Ruthenium at the magnesium position in MgZn3Se4 (P-43m) (atomically ordered alloy) was studied in DFT (r2SCAN) (remark: the spin is unsure), where its number of unpaired spins in charge state +2 equals 0.0, its number of unpaired spins in charge state +1 equals 1, its number of unpaired spins in charge state -1 equals 3, its on-site magnetic moment of Ru in the +1 charge state, integrated over the PAW sphere equals 0.69 μ_B and its on-site magnetic moment of Ru in the -1 charge state, integrated over the PAW sphere equals 2.28 μ_B.

Manganese at the aluminum position in CuAu-ordered GaAlAs2 (atomically ordered alloy) was studied in DFT (r2SCAN), where its number of unpaired spins in charge state +1 equals 3, its number of unpaired spins in charge state 0 equals 4, its number of unpaired spins in charge state -1 equals 5, its on-site magnetic moment of Mn in the +1 charge state, integrated over the PAW sphere equals 3.77 μ_B, its on-site magnetic moment of Mn in the 0 charge state, integrated over the PAW sphere equals 4.04 μ_B and its on-site magnetic moment of Mn in the -1 charge state, integrated over the PAW sphere equals 4.22 μ_B.